At the r2SCAN+rVV10 level, Na2CaMgBi2 in No. 26 shows a ΔE(VB1–VB2) of 0.10 eV.
According to r2SCAN+rVV10, CsNbBr6 in No. 15 has a ΔE(VB1–VB2) of 0.00 eV.